Calculated properties

- Heusler LiAg$_2$In: r2SCAN with spin–orbit coupling + Boltzmann transport (remark: the same calculation in r2SCAN missed its lab check) phonon-limited resistivity at 295 K 7.51 μΩ cm, phonon-limited resistivity at 373 K 9.58 μΩ cm, phonon-limited resistivity at 673 K 17.5 μΩ cm
- alpha-beryllium oxide, $\mathrm{H_{O}}$, -1 charge state, H relaxes to an interstitial-like position next to the vacated site: DFT (r2SCAN) displacement of H from the lattice site 1.70 Å
- the aqueous cleavage of the Si-N bond of Si(NH2)2F-NHSiH3 (a cluster model of silicon nitride) by HF, 6 further explicit waters, etchant at 1 mol/L, an alternative to the lowest path found, associative path: ωB97M-V/C-PCM//B3LYP-D4 (remark: this method missed its lab check; ωB97M-V's Si-N barriers are far below those from measured etch rates) Gibbs energy barrier at 25 °C (largest rise from the reactants or any minimum reached first) 57.8 kJ/mol
- α-cristobalite SiO2(101) with 4.9 NH2 per nm², reaction N-H* + Zr(NMe2)4 → N-Zr(NMe2)3* + HNMe2 (first ligand exchange), 1.63 nm² cell: ωB97M-V//r2SCAN+rVV10 (remark: r2SCAN+rVV10 missed its lab check on barriers; the surface is metastable, as it has a lower form) activation barrier (from the adsorbed state) 0.57 eV, transition-state energy (relative to the separated reactants) -0.44 eV, reverse barrier (from the adsorbed products) 1.10 eV, overall barrier (largest rise from any state to a later one, desorption included) 1.10 eV
- the aqueous cleavage of the Si-N bond of Si(NH2)3-NHSi(NH2)3 (a cluster model of silicon nitride) by OH⁻, 3 further explicit waters, etchant at 1 mol/L, associative path: PBE0-D3(BJ)/SMD//B3LYP-D4 (remark: this method missed its lab check; the change with temperature is unreliable; ωB97M-V's Si-N barriers are far below those from measured etch rates) log10 of the Eyring rate per bond in s⁻¹ (80 °C, 1 mol/L of etchant) 0.4
- the reaction PO* → O* + P* on Ni/Si-terminated NiSi(111): harmonic transition-state theory on rev-vdW-DF2 (remark: this method missed its lab check on barriers; no saddle, as the path falls straight to the products) log10 of the forward rate constant in s⁻¹ (200 °C) 10.2, log10 of the forward rate constant in s⁻¹ (300 °C) 10.7, log10 of the forward rate constant in s⁻¹ (400 °C) 11.0, log10 of the backward rate constant in s⁻¹ (300 °C, per site at unit coverages) 3.8
- amorphous multicomponent oxide with In, Ga and Zn cations in a mole ratio of 1:1:2, O atom (bonded to 2 In and 2 Zn at 1.95 to 2.27 Å), quenched structure 4, no defects: DFT (r2SCAN) (remark: such values missed their lab check; a learned potential made the glass) quadrupole coupling C_Q of ¹⁷O 2.54 MHz, field-gradient asymmetry η 0.36
- reaction Br2* → 2 Br* on Mo/Si-terminated tetragonal MoSi2(110): r2SCAN+rVV10//rev-vdW-DF2 (remark: the same calculation in rev-vdW-DF2 missed its lab check; no saddle, as the path falls straight to the products; a reactant or product has no intact minimum) energy of the proposed path's top relative to the gas-phase reactant -3.57 eV
- Zr at the coincidence interface of Mo(001) with TiN(001), substituting for Mo 3.0 Å from the interface plane, one solute atom per 0.79 nm², matched at 8:9 surface cells, rotated by 45°, TiN strained by -0.7% and -0.7%: DFT (r2SCAN) (remark: not checked against measurements; an idealized interface, with no sites tried inside the TiN) segregation energy from a substitutional site in bulk Mo (negative if bound) -0.13 eV
- non-crystalline Ga$_2$O$_3$, Ga atom (bonded to 6 O; to 5 O without the defect; 3.74 Å from the defect) at interstitial H (charge -1; as H on metal; nearest metals Ga at 1.5 Å, Ga at 3.0 Å, Ga at 3.1 Å, Ga at 3.1 Å and Ga at 3.2 Å): DFT (r2SCAN) (remark: not checked against measurements; a learned potential made the glass; usually not the lowest form at this charge; without the cell's charged background, about 0.2 eV higher per unit of positive charge; with the core hole its sign may differ) initial-state Ga 1s binding-energy shift (relative to its element's mean in the defect-free film) -0.47 eV, initial-state Ga 1s binding-energy shift (relative to the same atom without the defect) -0.50 eV
- isolated system of one neutral barium atom and one neutral iridium atom, lowest electronic state obtained, classical binary collision, repulsive part of the potential only, barium on iridium at rest, incident energy in the lab frame: scalar-relativistic r2SCAN (remark: not checked against measurements) nuclear stopping cross section (at 171 eV) 460 eV Å², nuclear stopping cross section (at 514 eV) 945 eV Å², nuclear stopping cross section (at 1714 eV) 1870 eV Å², nuclear stopping cross section (at 5143 eV) 3160 eV Å²
- copper (Fm-3m), Al_Cu–S_Cu defect pair, separated by 5.13 Å in a supercell with 108 lattice sites, nominal site-to-site distance 5.05 Å, 1 host atom adjacent to both: RPBE on rescaled r2SCAN geometries (remark: the same calculation in r2SCAN missed its lab check on indium's pairs in Cu and Ag) binding energy (positive if they attract) 0.025 eV
- gas-phase MnO$_2$Cl fragmenting into MnOCl and atomic oxygen: ωB97M-V//ωB97X-D3(BJ) (remark: not checked against measurements; unsure, as CCSD(T) disagrees; a ground state's spin is unsure; spin-contaminated) bond dissociation energy at 0 K 3.11 eV
- Hf$_{0.5}$Zr$_{0.5}$O$_2$:In (Pca2₁, 12.5% cation-site substitution, 3.12% of O sites vacant for charge balance), no applied stress, random alloy modelled by one Hf$_{14}$Zr$_{14}$In$_4$O$_{62}$ SQS, single-domain, axis convention: 1 the longest axis, 3 parallel to P on the fluorite-referenced branch: DFT-PBEsol (remark: not checked against measurements) elastic constant C44 66 GPa, elastic constant C55 52 GPa, elastic constant C66 88 GPa
- Ti single atom on free-standing 1L 1T-PtSe$_2$ with one V_Pt: HSE06+rVV10 on r2SCAN+rVV10 geometries (remark: not checked against measurements; may not be converged; the atom pulls one of the sheet's from its place; from below, a trap on the path costs more to leave) barrier to pass through the sheet from where it lands (from above) 5.54 eV, barrier to pass through the sheet from where it lands (from below) 0.28 eV
- amorphous In-Ga-Zn oxide (In:Ga:Zn = 4:1:1), O atom (bonded to 3 In; 3.63 Å from the defect) at an O vacancy (charge 0; the missing O was bonded to 4 In; nearest metals In at 1.7 Å, In at 1.9 Å, In at 2.4 Å, In at 2.7 Å and In at 3.5 Å): DFT (r2SCAN) (remark: not checked against measurements; a learned potential made the glass; with the core hole its sign may differ) initial-state O 1s binding-energy shift (relative to its element's mean in the defect-free film) 0.52 eV, initial-state O 1s binding-energy shift (relative to the same atom without the defect) 0.29 eV
- an adatom of F on free-standing monolayer h-BN: r2SCAN+rVV10 most stable charge with Fermi level in mid gap -1 e
- diamond cubic silicon, $\mathrm{Ta_{i}}$, total magnetization (μB): 3 for q = +2, 2 for q = +1: DFT (r2SCAN) (remark: the spin is unsure; such energies were too low in their lab check) vertical emission energy if radiative (electron capture at charge +2) 0.67 eV, vertical photoionization energy (hole release from charge +2) 0.10 eV
- the gas-phase dissociation WBr4 → WBr3 + Br: ωB97M-V//ωB97X-D3(BJ) (remark: not checked against measurements) bond dissociation energy at 0 K 3.14 eV
- Sc4Ir7Si6 (Im-3m), r2SCAN structure: HSE06 + Boltzmann transport with a constant mean free path (remark: not checked against measurements) transverse orbital magnetoresistance Δρ/ρ (averaged over three axes, with field times mean free path at 100 T nm) 0.40 %, transverse orbital magnetoresistance Δρ/ρ (averaged over three axes, with field times mean free path at 1000 T nm) 19 %, longitudinal orbital magnetoresistance Δρ/ρ (averaged over three axes, with field times mean free path at 100 T nm) 0.34 %, longitudinal orbital magnetoresistance Δρ/ρ (averaged over three axes, with field times mean free path at 1000 T nm) 14 %
- amorphous HfO2 with 6.7 OH per nm², reaction CF3C2H4SH → C3H4F3S* + H* (by S-H scission), 1.19 nm² cell: r2SCAN+rVV10 (remark: one patch of a glass that a learned potential made) H-O distance at the transition state (a bond that the reaction forms) 1.24 Å, S-Hf distance at the transition state (a bond that the reaction forms) 2.73 Å, S-H distance at the transition state (a bond that the reaction breaks) 1.63 Å, lower bound on the transition state's imaginary frequency 442 cm-1
- gas-phase reaction AlBr3(CO) → AlBr3 + CO: a collision-limit estimate on CCSD(T)//PBE0-D3(BJ) (remark: not checked against measurements; at the collision or kT/h limit) log10 of an upper bound on the high-pressure rate constant in s⁻¹ (300 °C) 13.1, log10 of an upper bound on the high-pressure rate constant in s⁻¹ (400 °C) 13.1
- polar orthorhombic (Pca21) Hf0.5Zr0.5O2 with Ni on 6.25% of the cation sites and compensating vacancies on 3.12% of the O sites, stress-free, one quasi-random Hf15Zr15Ni2O62 cell, single domain, axis 1 the long one and 3 along the polarization as counted from fluorite: hybrid DFT (HSE06) (remark: not checked against measurements) piezoelectric constant e33 -0.75 C/m², piezoelectric constant e31 -1.14 C/m², piezoelectric constant e32 -1.15 C/m², piezoelectric constant e15 -0.13 C/m², piezoelectric constant e24 0.59 C/m²
- bare Mo(110), reaction MoO2Cl2 → MoO2Cl* + Cl* at a full inhibitor layer of trimethoxy(propyl)silane (bound by Si(nPr)(OMe)3 → SiC5H13O2* + CH2O* + ½ H2; 2.0 per nm²), less one molecule per cell,, 1.54 nm² cell, gas at 10 Pa: transition-state theory on r2SCAN+rVV10 (remark: not checked against measurements; an unconfirmed saddle; with estimated vibrations) Arrhenius activation energy of the reaction from the adsorbed state (400 °C) 0.32 eV, log10 of the prefactor of the reaction from the adsorbed state in s⁻¹ (400 °C) 13.2, log10 of the rate constant of the reaction from the adsorbed state in s⁻¹ (400 °C) 10.9, log10 of the reverse rate constant in s⁻¹ (400 °C) 9.1, log10 of the forward rate per site in s⁻¹, ignoring the reverse reaction (400 °C) 4.2